* Cd3GeCl8 (R-3m): hybrid DFT (HSE06) theoretical minimum direct band gap 4.62 eV, theoretical Eg^SOC 3.81 eV
* C14H14ClN3O (P-1): hybrid DFT (HSE06) theoretical minimum direct band gap 4.48 eV, theoretical Eg^SOC 4.48 eV
* Cs3Rh2H9 (P63/mmc): hybrid DFT (HSE06) theoretical minimum direct band gap 3.67 eV, theoretical Eg^SOC 3.61 eV
* C4H13Na5O16P2 (C2/c): hybrid DFT (HSE06) theoretical minimum direct band gap 6.96 eV, theoretical Eg^SOC 6.94 eV
* KNaFe2Br8 (P-3): hybrid DFT (HSE06) theoretical minimum direct band gap 3.13 eV
* MgCd4Se5 (R3m): hybrid DFT (HSE06) theoretical minimum direct band gap 1.77 eV, theoretical Eg^SOC 1.63 eV, theoretical smallest direct gap including spin–orbit coupling (SOC) 1.63 eV
* SrPb2I6 (C2/m): hybrid DFT (HSE06) theoretical minimum direct band gap 3.47 eV, theoretical Eg^SOC 2.64 eV, theoretical smallest direct gap including spin–orbit coupling (SOC) 2.67 eV
* Eu2(CN2)Br2 (C2/m): hybrid DFT (HSE06) theoretical minimum direct band gap 3.17 eV
* Ca2AgWO6 (P1): hybrid DFT (HSE06) theoretical minimum direct band gap 1.91 eV, theoretical Eg^SOC 1.83 eV
* Ca3AlP3 (Pnma): DFT (r2SCAN) theoretical minimum direct band gap 1.20 eV
* Rb2TlMn2Cl7 (I4/mmm): r2SCAN+U+rVV10 theoretical minimum direct band gap 4.68 eV, theoretical Eg^SOC 4.22 eV
* In3I2Cl (I4/mmm): hybrid DFT (HSE06) theoretical minimum direct band gap 1.37 eV, theoretical Eg^SOC 1.32 eV, theoretical smallest direct gap including spin–orbit coupling (SOC) 1.32 eV
* SmCrO3 (Pnma): hybrid DFT (HSE06) (remark: 4f levels left out) theoretical minimum direct band gap 4.49 eV
* CaTiF6 (R-3): hybrid DFT (HSE06) theoretical minimum direct band gap 7.16 eV, theoretical Eg^SOC 7.14 eV
* Cs2Na2CeO4 (C2/m): DFT (r2SCAN) theoretical minimum direct band gap 2.49 eV
* C14H14Cl2Zr (C2/c): hybrid DFT (HSE06) theoretical minimum direct band gap 3.32 eV, theoretical Eg^SOC 3.28 eV